1. cleavage of the Si–H bond in Si(SiH3)F2-H (Si cluster model) by aqueous HF2⁻, 3 additional explicit H₂O, etchant at 1 mol L⁻¹, associative reaction path: ωB97M-V/SMD//B3LYP-D4 (remark: this method missed its lab check) electronic energy of the post-reactive complex measured from the reactants at infinite separation -155.8 kJ mol⁻¹